Computed values

r²SCAN+rVV10 run on CsKGeI₆ (I4̄) finished: formation energy from the elements = -0.88 eV/atom
r²SCAN+U run on La₂NiTiO₆ (P2₁/c) finished: calculated band gap E_g = 1.59 eV
r²SCAN+U+rVV10 run on VOF (Pmn21) finished: volume per atom = 10.9 Å³ per atom
r²SCAN run on YU2S2 (P-3m1) finished: calculated band gap E_g = 0.00 eV
r²SCAN run on Cs4Cu2Fe4O9 (C2) finished: formation energy from the elements = -1.53 eV/atom
r²SCAN+rVV10 run on potassium ethanedioate (Pbam) finished: magnetization M = 0.00 Bohr magnetons per atom
r²SCAN+rVV10 run on Fr6Te2BrCl (P4mm) finished: volume per atom = 52.1 Å³ per atom
r²SCAN+U+rVV10 run on Li₂MnCl₄ (I4/mmm) finished: density ρ = 2.61 g cm⁻³, E_hull (compound itself excluded from the hull) = 22 meV per atom